formula & system & functional & remark & result \\
\hline
gaseous AsHMe & name: hydrido(methyl)arsenic & ωB97M-V without VV10//ωB97X-D3(BJ) & not checked against measurements & isotropic static electronic polarizability 7.05 Å3 \\
hydrogen substituting for oxygen (H_O) in amorphous InGaZnO₄ generated with a cooling rate of 270 K/ps & 0 charge state, H–Ga bond lengths 1.59 Å and 1.74 Å, shortest H···O distance 2.39 Å & r2SCAN meta-GGA & a learned potential made the glass & Bader atomic charge of H -0.43 e \\
SiClF₂(a) → SiF₂(a) + Cl(a) on the Si-terminated (111) face of CoSi₂ & - & RPBE//rev-vdW-DF2 & - & ETS − EIS, with the adsorbed reactant as initial state 0.49 eV \\
clean α-Al₂O₃(0001) & O atom (bonded to H and C) of intact adsorbed HCOOH, θ = 0.73 nm⁻² & HSE06 ΔSCF on r²SCAN+rVV10 geometries & at best metastable, as a reacted form is lower; less sure, as electrons probably drifted into a level that the hole pulls down & O 1s binding energy (referenced to the vacuum level of the adsorbate-free surface, calibrated to one measured line) 541.47 eV; O 1s relative binding energy (substrate line set to zero) 6.24 eV \\